Simulation summary

* BaZnWF7 (P2_1/c): r²SCAN+U mean electron mass 0.54 electron masses
* lead sulphide (Pnma): r²SCAN+rVV10 mean electron mass 0.25 electron masses [measured: PbS (Fm-3m): electron mass = 0.1 m_e]
* C5H5N3OS (P21/c): r²SCAN+rVV10 mean electron mass 1.60 electron masses
* Lu3(SeO3)4F (P6_3): r²SCAN mean electron mass 6.80 electron masses
* K4HgP2 (R-3m): r²SCAN+rVV10 mean electron mass 0.32 electron masses
* Ba2MgTe3O12 (R-3m): r²SCAN mean electron mass 0.41 electron masses
* C4H4CuO6 (P2_12_12): r²SCAN+rVV10 mean electron mass 26.00 electron masses
* TlZnRuF6 (Imma): r²SCAN mean electron mass 49.00 electron masses
* SmYBr3 (C2/m): r²SCAN+rVV10 mean electron mass 1.80 electron masses
* C8H20N2O9 (C2/c): r²SCAN+rVV10 mean electron mass 15.00 electron masses
* perovskite YTiO3 (Pnma): r²SCAN+U mean electron mass 3.10 electron masses
* beta-Rb2CO3 (Pnma): r²SCAN mean electron mass 0.59 electron masses
* PbV(PO4)2 (C2/m): r²SCAN+U mean electron mass 6.20 electron masses
* Li3PrPm2Te6 (C2/m): r²SCAN+rVV10 mean electron mass 0.38 electron masses
* CrGeS3 (P21/m): r²SCAN+rVV10 mean electron mass 3.00 electron masses
* Sr2Np2N5 (Ima2): r²SCAN mean electron mass 8.50 electron masses
* natrotantite (Na2Ta4O11): r²SCAN mean electron mass 1.90 electron masses
* Sr11InP9 (Iba2): r²SCAN+rVV10 mean electron mass 1.80 electron masses
* SrGeI4 (C2/m): r²SCAN+rVV10 mean electron mass 0.44 electron masses
* barium tetrahydroaluminate (R-3m): r²SCAN mean electron mass 0.47 electron masses
* C9H24Ga2N2 (P2/c): r²SCAN+rVV10 mean electron mass 0.72 electron masses
* lithium perchlorate (Pnma): r²SCAN mean electron mass 0.89 electron masses
* ordered In0.5Al0.5F3 (R-3): r²SCAN mean electron mass 0.62 electron masses
* TlCaRhF6 (Imma): r²SCAN mean electron mass 2.30 electron masses